When tin(IV) oxide in P4_2/mnm, tetragonal (rutile-type structure, in shear on (010) along [001], other stresses relaxed) is calculated with RPBE (remark: not checked against measurements; another distortion may set in much earlier), the shear strain (engineering) at peak stress is 38.5 %.
We ran PBEsol on gallium(III) antimonide in F-43m, cubic (in shear on (001) along [100], other stresses relaxed) (remark: not checked against measurements) and found that its shear strain (engineering) at peak stress is 22.6 %.
When zinc telluride in F-43m, cubic (in shear on (111) along [1-10], other stresses relaxed) is calculated with PBEsol (remark: not checked against measurements; another distortion may set in much earlier), the shear strain (engineering) at peak stress is 35 %.